Computed values

reaction SiFCH₃* → CH₃* + SiF* on Si-terminated MnP-type RhSi(011) (axes b < a < c) by r2SCAN+rVV10//rev-vdW-DF2 (remark: not checked against measurements) → reaction energy at infinite separation of the adsorbed species 0.17 eV
BuPO3H2 adsorbed on TiN(111), with a full layer of O in the places of the next N, coverage 0.68 per nm², reacted: split into C4H10PO3 (on Ti) and H (on O), 1 O-H bond opened by r2SCAN+rVV10 (remark: not checked against measurements; an idealized termination; other products may be lower) → reaction energy for chemisorption from the gas, with reaction at the surface (negative = exothermic) -2.11 eV
amorphous HfO₂ surface with an OH density of 6.7 nm⁻², methoxo(methyl)bis(methylcyclopentadienyl)hafnium adsorbed on a full inhibitor layer of trimethoxy(propyl)silane (bound by Si(nPr)(OMe)3 + H* → SiC5H13O2* + CH4O; 2.5 per nm²), 1.19 nm² cell by optB88-vdW//r2SCAN+rVV10 (remark: not checked against measurements; one patch of a glass that a learned potential made) → adsorption energy for molecular (undissociated) adsorption, negative if favourable -1.10 eV
SrHfO₃ in its perovskite form, (001) film at 0% biaxial strain, space group Pnma, pseudocubic axes a ≤ b by r2SCAN+rVV10 (remark: not checked against measurements) → lattice parameter along the a axis 4.075 Å, lattice parameter b 4.075 Å, cell length c 4.077 Å, Vf.u. 67.71 Å^3, ⟨B–X–B⟩ angle (B = octahedral cation, X = bridging anion) 157.5 deg, maximum deviation of the cell angles from 90° 0.3 deg
AlH₂F(a) → AlHF(a) + H(a) on the Ru(0001) facet by RPBE//rev-vdW-DF2 (remark: this method puts whole depositions too far uphill) → reaction energy at infinite separation of the adsorbed species -0.03 eV
amorphous form of InGaZnO₄, O atom (bonded to 1 In, 1 Ga and 2 Zn; to 1 In, 1 Ga and 1 Zn without the defect; 3.73 Å from the defect) at an O vacancy holding one H (charge -1; as H on metal; the missing O was bonded to 1 In, 1 Ga and 1 Zn; nearest metals In at 1.8 Å, Zn at 1.9 Å, Ga at 2.1 Å, In at 2.7 Å and In at 3.5 Å) by r2SCAN (remark: not checked against measurements; a learned potential made the glass; it may ionize in a larger cell; metals trap two of the electrons, and in HSE06 such forms are almost never as stable as charge +1; without the cell's charged background, about 0.2 eV higher per unit of positive charge; with the core hole its sign may differ) → initial-state O 1s binding energy relative to the average for oxygen in the defect-free film 0.26 eV, initial-state ΔBE(O 1s) vs. the same atom without the defect -0.01 eV
beta-Si3N4 (space group P63/m), O on N's site next to a vacancy of Si, in its lowest form at each charge by HSE06 (remark: not checked against measurements) → ΔEf (q = -3, EF = E_VBM) at a hydrostatic volume change ΔV/V0 = -1.5% 86 meV, ΔEf (q = -3, EF = E_VBM) at a hydrostatic volume change ΔV/V0 = +1.5% -115 meV, ΔE_form (-2% biaxial strain, (001) plane, q = -3, EF at VBM) -43 meV, ΔE_form (+2% biaxial strain, (001) plane, q = -3, EF at VBM) -218 meV, formation enthalpy change of the defect in charge state -3 with uniaxial loading along [100] to -1% strain, preferred orientation, Fermi energy at the valence-band edge -60 meV, formation enthalpy change of the defect in charge state -3 with uniaxial loading along [100] to +1% strain, preferred orientation, Fermi energy at the valence-band edge -90 meV
Y-doped, O-deficient tetragonal HfO₂ (P42/nmc) with Y on 6.25% of cation sites and compensating vacancies on 1.56% of O sites, clamped to the polar phase's (001) plane at 0% biaxial strain, in its own lowest orientation, one quasi-random Hf30Y2O63 cell by r2SCAN (remark: not checked against measurements; the tetragonal cell is distorted, and is tetragonal only on average) → shortest cell edge in the pseudocubic setting 5.046 Å, middle pseudocubic lattice parameter 5.102 Å, max(apc, bpc, cpc) 5.261 Å
the gas-phase reaction Pd(acac)2 + NH3 → Pd(NH2)(acac) + Hacac, acac: acetylacetonato by ωB97M(2)//PBE0-D3(BJ) (remark: not checked against measurements) → ΔH_298K for the reaction 176.9 kJ/mol
OH-terminated amorphous Al₂O₃ (7.2 OH nm⁻²), Cl atom (bonded to Si; Cl-Si 2.08 Å) of intact adsorbed SiMeCl3, coverage 0.90 per nm² by PBEsol ΔSCF on r2SCAN+rVV10 geometries (remark: its lab check passed, but had no case like this; one small patch, and a learned potential made the glass; the surface is metastable, as it has a lower form; at best metastable, as a reacted form is lower; a bond of the surface opens) → binding energy Eb of the chlorine 2p3/2 level with respect to the vacuum level of the surface without adsorbates (calibrated to one measured line) 204.46 eV
alpha-cristobalite SiO₂ (101) surface carrying 4.9 × 10¹⁴ single silanols/cm², gain peak (mostly the antisymmetric C-H stretch of CH3 bonded to C) in the infrared difference spectrum (after less before, reacting groups only, field normal to the surface, 20 cm-1 line width) of the step O-H* + Si(nPr)Cl3 → O-Si(nPr)Cl2* + HCl, 1.6 nm² cell by r2SCAN+rVV10 (remark: such values missed their lab check in r2SCAN+rVV10; the product may have lower forms) → harmonic vibrational frequency 3085 cm⁻¹
AlH₂Cl(ads) → AlH₂(ads) + Cl(ads) on Al-terminated γ-TiAl(110) by harmonic transition-state theory on optB88-vdW//rev-vdW-DF2 (remark: the same calculation in rev-vdW-DF2 missed its lab check on barriers) → log10 of the reverse rate constant in s⁻¹ at 300 °C, per site at unit coverages 11.8, log10 of the reactive sticking probability at 300 °C 0.0
bare W(110) surface, reaction ZrCp(NMe2)3 → C11H22N3Zr* + H* (by C-H scission; ZrCp(NMe2)3 = (cyclopentadienyl)tris(dimethylamido)zirconium), 1.13 nm² cell by optB88-vdW//r2SCAN+rVV10 (remark: not checked against measurements) → energy change of reaction from isolated reactants to adsorbed products -3.82 eV
zinc blende GaN with Sc on 16.7% of the cation sites, stress-free, one quasi-random Ga40Sc8N48 cell by LDA (remark: not checked against measurements) → energy above the wurtzite phase 29.6 meV per formula unit
an isolated pair of neutral Tc and Ta atoms, lowest electronic state found, spin-unrestricted by scalar-relativistic r2SCAN → spin-squared expectation value ⟨S²⟩ at 0.35 Å 0.00, spin-squared expectation value ⟨S²⟩ at 0.4 Å 2.01, spin-squared expectation value ⟨S²⟩ at 0.45 Å 2.01, spin-squared expectation value ⟨S²⟩ at 0.5 Å 2.01, spin-squared expectation value ⟨S²⟩ at 0.6 Å 2.00, spin-squared expectation value ⟨S²⟩ at 0.7 Å 2.00
Mg:HfO₂ in the antipolar Pbca phase, 3.12 cation% Mg, with compensating V_O on 1.56% of O sites, clamped to the polar phase's (111) plane at +3% biaxial strain, in its own lowest orientation, one quasi-random Hf31MgO63 cell by LDA (remark: not checked against measurements) → shortest cell edge in the pseudocubic setting 5.028 Å, middle pseudocubic lattice parameter 5.061 Å, max(apc, bpc, cpc) 5.243 Å
O-vacancy defect in an a-Ga-Zn-O film composition of Ga:Zn = 1:1 (atomic), mean over samples by HSE06 (relaxed in HSE06) + transition-state theory with r2SCAN prefactors (remark: a learned potential made the glass; not checked against measurements) → Arrhenius Ea of defect diffusivity D, charge +2, 100–400 °C 1.78 eV
polar orthorhombic (Pca2_1) ZrO₂, La on 3.12% of cation sites, Ga on 3.12% of cation sites, compensating O vacancies on 1.56% of O sites, stress-free, one quasi-random Zr30LaGaO63 cell, uniform polarization reversal through the tetragonal structure by r2SCAN+rVV10 → average volume per cation in the transition-state structure 34.28 Å^3, calculated E_gap (at the transition state) 3.97 eV
(001) face of bare monoclinic WO₃, ordered monolayer of the sulfonic acid C12H26O3S (R-SO3H → RSO3* + H*, R = dodecyl, H* on a surface anion), 1.84 molecules per nm², 1 per cell by rev-vdW-DF2 (remark: this kind of calculation missed its lab check; protons moved, so the layer isn't quite the equation's product) → SAM thickness (uncoated surface's top atom to molecules' top atom, H atoms excluded) 6.5 Å
polar orthorhombic (Pca21) ZrO2 with Ca on 3.12% of the cation sites and compensating vacancies on 1.56% of the O sites, clamped to the polar phase's (001) plane at -3% biaxial strain, in its own lowest orientation, one quasi-random Zr31CaO63 cell by PBEsol (remark: not checked against measurements) → energy difference from the polar Pca2_1 film, E − E_film(Pca2_1) -58.2 meV per formula unit
amorphous In-Zn oxide (In:Zn = 1:3), O atom (bonded to 1 In and 3 Zn; 3.51 Å from the defect) (the lower in coupling of 2 such) at an O vacancy (charge +2; the missing O was bonded to 2 In and 2 Zn; nearest metals Zn at 1.8 Å, Zn at 2.4 Å, In at 2.6 Å, Zn at 2.6 Å and In at 2.7 Å) by r2SCAN (remark: such values missed their lab check; a learned potential made the glass) → ¹⁷O C_Q -2.39 MHz, EFG tensor asymmetry 0.83
tantalum mononitride (space group P6̄m2), Ru diffusing by the vacancy mechanism, on N's site, paired with a vacancy of N by PBEsol on r2SCAN geometries (remark: not checked against measurements; may not be converged with the cell's size) → solute–vacancy binding energy (positive = attractive) 2.29 eV
H/Si(110) (H-capped everywhere but the reacting site), band of the bend of SiH bonded to three Si (6 modes per cell) at the reacting site before the step SiHCl3(g) → SiCl3* + H* (at two bonded surface atoms (bare Si and bare Si)), 1.3 nm² cell by PBEsol (remark: not checked against measurements; rough, from few k-points) → IIR per cell (in-plane, x + y) 1600 km/mol
Pca2₁ ZrO₂ with Lu on 12.5% and Nb on 12.5% of the cation sites, stress-free, one quasi-random Zr24Lu4Nb4O64 cell by LDA (remark: not checked against measurements) → polycrystalline bulk modulus in the Hill approximation 213 GPa, VRH shear modulus 106 GPa